DFT results

Sc2CoGaGe [C2/m, no. 12], on the lattice of Sc2CoSiGe / DFT (PBEsol) / density of states within about 0.2 eV of the Fermi energy: 0.680 states/eV per atom
TaNbW6 [P4/mmm, no. 123], +3% biaxial strain in the (001) plane / DFT (PBEsol) / cell volume per atom: 16.7 Å^3/atom
CeCu3B2 [P6/mmm] / r2SCAN meta-GGA / formation energy from the elements: 0.09 eV/atom
monoclinic Ag2CO3, +2% uniaxial strain along [001], other dimensions held / r2SCAN meta-GGA / electron band mass: 0.72 m₀
IrAgCu2Al4 [P3m1], +0.8% uniaxial strain along [0001] / r2SCAN meta-GGA / length of lattice vector a: 4.190 Å / cell parameter along the c axis: 7.906 Å / crystal density: 7.393 g/cm³ / avg. NN distance r_NN: 2.533 Å / minimum first-shell distance around Cu: 2.509 Å / maximum first-shell Cu–neighbour separation r_max: 3.243 Å
stannite-type Cu2CdSnTe4, +2% uniaxial strain along [110] / r2SCAN meta-GGA / cell volume per atom: 30.5 Å^3/atom
Bi2Se5 [C2/m, no. 12] / rev-vdW-DF2 / formation energy from the elements: -0.09 eV/atom
AgCuAu3Sn3 [P3m1, no. 156], +3% biaxial strain in the (10-10) plane / r2SCAN meta-GGA (remark: doubtful) / E(ε) − E(0): 7.736 meV/atom
Zr5Ni2Au [P-4m2] / GAM / cell volume per atom: 19.3 Å^3/atom
Hf3ZrCN2 [R3m, no. 160], +4.5% uniaxial strain along [11-20] / DFT-LDA / density of states within about 0.2 eV of the Fermi energy: 0.418 states/eV per atom
C8H6N2O2Se4 [P-1, no. 2], +1.6% biaxial strain in the (100) plane / N12-SX / theoretical E_g^dir: 1.381 eV
MgPb2ZnTe4 [I-4, no. 82] / HSE06 hybrid DFT / formation energy from the elements: -0.50 eV/atom
C40 CrSi2 [P6222] / r2SCAN meta-GGA / theoretical energy gap: 0.57 eV [experimental value: band gap = 0.3 eV (approximate value)]
ZnWO4 [I4_1/a, no. 88] / r2SCAN meta-GGA / hole effective mass (harmonic mean over directions): 2.831 m₀
Sn2Pb2GeSTe4 [Imm2, no. 44], +1% biaxial strain in the (001) plane / r2SCAN meta-GGA (remark: doubtful) / electron band mass: 0.38 m₀
Co6HfTiNbSi6 [Fmm2, no. 42] / DFT (PBEsol) / formation energy from the elements: -0.72 eV/atom
Co3CuNi4 [Cm, no. 8], -1.5% biaxial strain in the (001) plane / r2SCAN meta-GGA / length of lattice vector a: 15.99 Å / lattice parameter b: 2.411 Å / cell parameter along the c axis: 4.393 Å / crystal density: 9.378 g/cm³ / avg. NN distance r_NN: 2.404 Å / minimum first-shell distance around Co: 2.384 Å
Fe6Si [R-3m, no. 166], at 7.5 GPa / MACE-MPA-0 (machine-learned potential) / cell volume per atom: 11.1 Å^3/atom
Cu3Ga2Sb [P4/mmm] / LAK (remark: doubtful: it includes the strain energy of another functional's geometry) / formation energy from the elements: 0.20 eV/atom
Sc3BiTe5Se [P2_1/m, no. 11] / HSE06 hybrid DFT / theoretical E_g^dir: 1.054 eV
CuHg2AlSe4 [I-42m, no. 121] / HSE06 hybrid DFT / theoretical energy gap: 0.86 eV
Mn2P [I4/mcm] / r2SCAN meta-GGA / crystal density: 7.372 g/cm³ / avg. NN distance r_NN: 2.264 Å / length of lattice vector a: 5.137 Å / cell parameter along the c axis: 4.809 Å / ⟨d⟩ from the P site to its 10 NNs: 2.292 Å [experimental value: Mn2P (Fe2P type, P-62m): density = 6.32 g/cm³]
SrBaSb [I4/mmm, no. 139] / r2SCAN meta-GGA / crystal density: 4.826 g/cm³ / avg. NN distance r_NN: 3.417 Å / length of lattice vector a: 5.079 Å / cell parameter along the c axis: 18.50 Å / ⟨d⟩ from the Ba site to its 12 NNs: 3.802 Å
Y7In2Se3 [C2/m, no. 12], +1.5% biaxial strain in the (001) plane / DFT-LDA (remark: doubtful: the average over energy may be far from the value at the Fermi level itself, and can even change the other way) / density of states within about 0.4 eV of the Fermi energy: 0.887 states/eV per atom
MgHg2Te3 [Cc] / r2SCAN meta-GGA / formation energy from the elements: -0.47 eV/atom
Mg5STe4 [Imm2, no. 44] / PET-OMat-S+D3(BJ) (machine-learned potential) / B_0: 40 GPa
SnSi5 [R32], on the lattice of GeSi5 / GFN1-xTB (tight binding) / stiffness matrix element C44: 29.69 GPa / VRH Poisson's ratio: 0.322 / polycrystalline P-wave velocity: 6.785 km/s / aggregate shear-wave velocity V_S: 3.480 km/s / Debye temperature from elastic wave velocities: 411.8 K
Ti4Ru2NiAl9 [P4mm, no. 99], +3% uniaxial strain along [001], other dimensions held / HSE06 hybrid DFT / density of states within about 0.4 eV of the Fermi energy: 0.498 states/eV per atom / E(ε) − E(0): 7.946 meV/atom / uniaxial stress (tension positive): 5.622 GPa
Ti5ZnCd2 [I4/mmm] / r2SCAN meta-GGA / cell volume per atom: 17.3 Å^3/atom
Ni7AuAl4 [Pm, no. 6] / DFT (PBEsol) / cell volume per atom: 11.8 Å^3/atom
Pd5Ag2As [I4/mmm, no. 139] / PET-MAD-S 1.6 (machine-learned potential) (remark: doubtful: it relaxed to a cell whose proportions differ from the given one's by over 8%) / stiffness matrix element C44: 65.34 GPa / VRH Poisson's ratio: 0.373 / polycrystalline P-wave velocity: 4.131 km/s / aggregate shear-wave velocity V_S: 1.858 km/s / Debye temperature from elastic wave velocities: 250.3 K
HfSnPt2Se8 [C2/m] / r²SCAN+rVV10 / density of states within about 0.4 eV of the Fermi energy: 0.178 states/eV per atom